Calculated properties

Calculations on the reaction Si(OH)(OtBu)3 → Si(OtBu)3* + OH* (Si(OH)(OtBu)3 = tris(tert-butoxy)(hydroxy)silane) on clean copper (111) surface (slab cell with a surface area of 1.48 nm²) with RPBE//r²SCAN+rVV10 (remark: not checked against measurements) yield an annealed-surface reaction energy, separated reactants to adsorbed products of 2.87 eV.
With r²SCAN+rVV10, we obtain for the reaction Ru(tmm)(CO)3 → C7H5O3Ru* + H* (by C-H scission; Ru(tmm)(CO)3 = tricarbonyl(trimethylenemethane)ruthenium) on 1 ML H(fcc)/Co(0001) (slab cell with a surface area of 0.84 nm²) a C–H separation at the saddle point for the bond that breaks of 1.87 Å and a lower limit on the imaginary-mode wavenumber at the TS of 746 cm^-1.
Calculations on the reaction Ru(EtCp)* + H2 → RuH(EtCp)* + H* (with that H on an atom that held the fragment) on Cu2O(100) with 5.6 bridging OH per nm² (a model of copper's native oxide), carrying the product of O-H* + Ru(EtCp)(NC4H4) → O-Ru(EtCp)* + pyrrole (slab cell with a surface area of 1.43 nm²) with HSE06-D3(BJ)//r²SCAN+rVV10 (remark: not checked against measurements; the precursor's own reaction is doubtful) yield an adsorbed-product state energy with respect to the isolated reactants of 0.19 eV.
Calculations on the reaction [C6H17N2Si]* + Ru(acac)2(CO)2 → [C6H17N2Si]Ru(acac)2(CO)* + CO (Ru(acac)2(CO)2 = bis(acetylacetonato)dicarbonylruthenium) at a full inhibitor layer of bis(dimethylamino)dimethylsilane (bound by SiMe2(NMe2)2 → SiC6H17N2* + ½ H2; 1.9 per nm²) on bare Ru(0001) (1.57 nm² cell) with optB88-vdW//r²SCAN+rVV10 (remark: not checked against measurements; from a constrained structure, not a true saddle) yield a TS energy relative to separated reactants of 1.12 eV and a transition-state energy relative to the adsorbed state of 2.09 eV.